- cubic ordered Sn0.125Ge0.875Te [Fm-3m]: r2SCAN+rVV10 (remark: with spin-orbit coupling) energy relative to the most stable decomposition products 52 meV/atom